Task: estimate the AM05 result for the lanthanum sulfide La2S3 (C2/c).
Answer: theoretical smallest direct gap 2.126 eV
Experimentally, La2S3 (γ, Th3P4-defect structure, I-43d) has an optical gap of 2.9 eV.

Q: What does HSE06 hybrid DFT give for the strontium manganese lead telluride Sr2MnPbTe4 (P2/m)?
A: The volume is 33.8 Å³ per atom.

Task: estimate the HSE03 result for RuCuGaAl (F-43m) (on the lattice of RuPdGaAl).
Answer: density of states within about 0.2 eV of the Fermi level 0.369 states/eV per atom and mean Fermi velocity 7.790 10⁵ m/s

Task: estimate the DFT (PBEsol) result for MgHf3N4 (Pm-3m).
Answer: formation energy -1.86 eV per atom